Calculated properties

Si3N4 on the polar planes of GaN, Si atom (bonded to 3 N at 1.75 to 1.83 Å and 1 Si at 2.57 Å; 1.3 Å from the defect's centre; 3.3 Å into the amorphous Si3N4 from the interface at the N face (000-1) of GaN) at an N vacancy (charge +1; 4.0 Å into the amorphous Si3N4 from the interface at the N face (000-1) of GaN) in a stack; PBEsol ΔSCF on HSE06 geometries (remark: atoms' shifts narrowly missed their lab check; one small model of the interface; the frozen core made Si's shifts 12% too large in test molecules); core-level Si 2p binding-energy shift (relative to the same atom without the defect): 0.53 eV; initial-state part of the Si 2p shift (relative to the same atom without the defect): 1.02 eV; final-state (screening) part of the Si 2p shift (relative to the same atom without the defect): -0.49 eV
Si4O5N2-on-silicon system with (001) substrate orientation, Si atom (bonded to 3 O at 1.59 to 1.63 Å and 1 N at 1.72 Å; 3.0 Å from the defect's centre; 0.9 Å into the amorphous Si4O5N2 from the interface) at an N vacancy (charge 0; spin moment 1 μB; 3.0 Å into the amorphous Si4O5N2 from the interface) in a stack; HSE06 ΔSCF (remark: atoms' shifts narrowly missed their lab check; one small model of the interface; the mean of any spin-split line; atoms move off their sites; the frozen core made Si's shifts 12% too large in test molecules; includes this model's interface dipole); core-level Si 2p binding-energy shift (relative to the mean line inside the Si without the defect): 3.13 eV